C10H6Tl2F4N4 (C2/m) by r²SCAN+D3(BJ) (remark: doubtful) → hole effective mass (harmonic mean over directions) 2.454 m0